formula & symmetry & case & method & computed minimum direct band gap [eV] \\
\hline
Sb2SeTe2 & - & sheet & r2SCAN & 0.991 \\
VLuAs$_2$Cl$_2$ & Pm, monoclinic & - & PBE+D3(BJ) & 0.573 \\